Crystal & System & Method & Shortest nonbonded Ga···S distance between adsorbate Ga and surface S [Å] \\
\hline
GaEt3 adsorbed on a free monolayer of MoS2 & non-dissociative adsorption, θ = 0.72 nm⁻² & r2SCAN+rVV10 & 3.16 \\